First-principles data

At the r2SCAN meta-GGA level, diffusion of the interstitial B along the Σ5 (210)[001] symmetric tilt grain boundary in fluorite NiSi2 (remark: not checked against measurements; some host atoms leave their sites in the lowest form) shows a segregation energy from the same defect in bulk NiSi2 (negative if bound) of -3.56 eV.

According to DFT (PBEsol), diffusion of the Ni vacancy along the coincidence interface of Si-terminated NiSi2(111) with N-terminated TiN(111) (lattices matched 7:12 by surface cells, in-plane rotation 10.9°, TiN lattice strained to fit by -2.8% and -2.8%) (remark: the same calculation in r2SCAN missed its lab check; an idealized interface) has a segregation energy from the same defect in bulk NiSi2 (negative if bound) of -1.68 eV.